Calculated properties

DFT-PBEsol gives neutral In_Ga (next to 2 P and 2 Sb) in InGa2P2Sb in Cm (36-atom cell, from the pure elements) an energy of formation of 0.48 eV.

SevenNet-0 (machine-learned potential) predicts that a neutral Al vacancy in Ti2MnFeRh2Al2 in P-4m2 (32-atom cell, from the pure elements) has an energy of formation of 2.82 eV.

rev-vdW-DF2 gives neutral V_Si (next to 1 Ge and 3 Si) in Si2GeSn in Ama2 (32-atom cell, from the pure elements) (remark: doubtful: it includes the strain energy of another functional's geometry) an energy of formation of -0.99 eV.

r2SCAN+D3(BJ) predicts that neutral V_Ba (12-fold site) in Ba5Bi3O in Fmmm (36-atom cell, from the pure elements) has an energy of formation of 3.01 eV.

DFT-r2SCAN gives neutral Pt_Cu in Ca2Pt3Cu in R-3m (24-atom cell, from the pure elements) an energy of formation of -0.62 eV.

optPBE-vdW predicts that neutral F_i in LiVF4 in Cmmm (24-atom cell, from the pure elements) (remark: doubtful: it includes the strain energy of another functional's geometry) has an energy of formation of -1.49 eV.

SevenNet-l3i5 (machine-learned potential) gives neutral V_Ni (site 1 of 4) in TaNi9Sb2 in P4/mmm (48-atom cell, from the pure elements) an energy of formation of 1.96 eV.

DFT-r2SCAN gives neutral V_Si (site 4 of 4) in RuCo7Si8 in R3 (32-atom cell, from the pure elements) an energy of formation of 1.80 eV.